Computed values

Crystal, Symmetry, System, Functional, Result
LiCu5Be(BF4)F12, P-1, -, r2SCAN+rVV10, enthalpy of formation -2.4 eV atom⁻¹
MgCuAl, F-43m, "wavelength: 250, thickness: 10", DFT-PBEsol, lowest principal plasma energy 8.14 eV; photon-energy span of the optically clear window above the lowest-lying plasmon mode 0.00 eV; reflectance at 250 nm 72 %; plasmonic figure of merit −ε′/ε″ at 250 nm 2.05; L* 78; color coordinate a* 40
HfPI, Pmmn, -, r2SCAN+D4, calculated VBM–CBM gap 0.4 eV
Li4Sr3Ti2N6, C2/m, -, DFT-HSE06, calculated VBM–CBM gap 2.6 eV
Rb2AgP, Cmcm, -, "r2SCAN+rVV10 with independent particles and r2SCAN+rVV10's gap, where absorption reaches 1 per μm", absorption onset (α = 1 μm⁻¹) 1.76 eV
CsNaPO3F, P21/m, -, DFT-r2SCAN, V/N 17 Å3/atom
Lu2RuZn, Fm-3m, -, linear response in PBEsol, λ 0.34
GaAlN2, P3m1, temperature: 300, Boltzmann equation in PET-MAD (on a structure that the potential relaxed and DFT didn't), mean phonon thermal conductivity κph at 300 K from the Peierls-Boltzmann equation with a learned interatomic potential 123.6 W/(m K); MLIP-BTE lattice thermal conductivity κL in the best-conducting direction at 300 K 147.5 W/(m K); smallest principal value of the MLIP-based BTE lattice thermal conductivity tensor at 300 K 75.8 W/(m K); κL anisotropy (max/min) at 300 K from the phonon BTE with an ML potential 1.95; orientation-averaged phonon thermal conductivity at 300 K excluding phonon-isotope scattering (BTE with MLIP force constants) 134.6 W/(m K); average phonon broadening relative to mode frequency at 300 K from the BTE with a machine-learning force field 0.2 %